{"compound": "(10-10)-oriented Ba7Cl2F12 surface", "space_group": "P-6", "system": "another cut of the same face", "method": "r2SCAN", "surface energy [J/m2]": 0.52}
{"compound": "MgAs2O4", "space_group": "P42/mbc", "method": "r2SCAN", "density [g/cm³]": 4.04, "energy above competing phases [meV/atom]": -29, "cohesive energy [eV/atom]": 4.51}
{"compound": "(001)-oriented TlLu7Ge4O20 surface", "space_group": "P1", "method": "r2SCAN", "surface energy [J/m2]": 0.72}
{"compound": "Cs2ZnSnS4", "space_group": "C2", "method": "r²SCAN+rVV10", "shear modulus [GPa]": 8, "Young's modulus [GPa]": 21}
{"compound": "(01-18)-oriented CaSe surface", "space_group": "R-3m", "method": "r2SCAN", "surface energy [J/m2]": 0.67}
{"compound": "K3SrCaY3Mn4O16", "space_group": "Pm", "method": "r2SCAN", "remark": "the magnetic order is undecided", "largest atomic moment [μB]": 2.37, "magnetisation [T]": 0.20, "lead of parallel spins over the best other order [meV per magnetic atom]": -3}
{"compound": "(10-10)-oriented Fe2Rh3Zn surface", "space_group": "P-3m1", "method": "r2SCAN", "surface energy [J/m2]": 2.44}
{"compound": "MgSc2HfTe6", "space_group": "I4_1/amd", "method": "r²SCAN+rVV10", "shear modulus [GPa]": 16, "Young's modulus [GPa]": 42}